{"compound": "a-Si3N4 with an areal density of 4.3 per nm² for NH2 and 4.3 per nm² for NH", "system": "full inhibitor layer of 1,2-ethanedithiol (bound by ethanedithiol + NH2* → C2H5S2* + NH3), 1.16 nm² cell, 3.4 molecules per nm²", "method": "r2SCAN+rVV10", "remark": "one patch of a glass that a learned potential made; the slab has a lower form; this layer may not form", "mean d(S-Si) of the bonds to the surface [Å]": 2.16, "average Bader charge on each molecule's largest adsorbed fragment [e]": -0.71, "inhibitor-induced change in the dipole moment of the cell, relative to the uninhibited surface, positive if its positive end points away from the surface [e Å]": -0.93}